{"formula": "InGaPAs", "sg": "P2", "case": "Cd substituting for In (site 1 of 2), 1 in 6", "xc": "HSE06", "remark": "doubtful: it includes the strain energy of another functional's geometry", "ΔE_sub [eV]": 1.28}
{"formula": "TiMo5Al2", "sg": "P-4m2", "case": "Si substituting for Al, 1 in 8", "xc": "PBEsol", "ΔE_sub [eV]": -0.90}
{"formula": "RhIr4La2Ge3", "sg": "C222, no. 21", "case": "iridium-site silver (site 1 of 3), 1 in 12", "xc": "r2SCAN", "ΔE_sub [eV]": 1.65}
{"formula": "ordered In0.2Ga0.8N", "sg": "Cm, no. 8", "case": "gallium-site manganese (site 3 of 4), 1 in 12", "xc": "BEEF-vdW", "remark": "doubtful: it includes the strain energy of another functional's geometry", "ΔE_sub [eV]": 1.42}
{"formula": "KRbSb2S4", "sg": "C2, no. 5", "case": "antimony-site tin (site 2 of 2), 1 in 8", "xc": "r2SCAN+rVV10", "ΔE_sub [eV]": 0.24}
{"formula": "SnCaNa2Br6", "sg": "R3, no. 146", "case": "sodium-site lithium (site 2 of 2), 1 in 6", "xc": "PBEsol", "ΔE_sub [eV]": 0.09}
{"formula": "In3AuPd5", "sg": "P6_3/mcm, no. 193", "case": "palladium-site zinc (14-fold site), 1 in 20", "xc": "PBEsol", "ΔE_sub [eV]": 0.15}
{"formula": "TiHf2SiO8", "sg": "I-4m2, no. 119", "case": "titanium-site scandium, 1 in 4", "xc": "AM05", "remark": "doubtful: it includes the strain energy of another functional's geometry", "ΔE_sub [eV]": 2.55}
{"formula": "VTi5C3N3", "sg": "Pm, no. 6", "case": "nitrogen-site chlorine (next to 5 Ti and 1 V), 1 in 6", "xc": "PBEsol", "ΔE_sub [eV]": 3.00}
{"formula": "MgSrGe", "sg": "Pnma, no. 62", "case": "germanium-site bismuth, 1 in 8", "xc": "HSE06", "remark": "doubtful: it includes the strain energy of another functional's geometry", "ΔE_sub [eV]": -0.08}
{"formula": "ordered Sn0.1875Si0.3125Ge0.5", "sg": "I-4, no. 82", "case": "silicon-site gallium (site 2 of 3), 1 in 10", "xc": "PBEsol", "remark": "doubtful: it relaxed to a cell whose proportions differ from the given one's by over 8%", "ΔE_sub [eV]": 0.05}
{"formula": "ZrCu2Rb2S4", "sg": "P-1, no. 2", "case": "rubidium-site barium, 1 in 6", "xc": "PBEsol", "ΔE_sub [eV]": -1.14}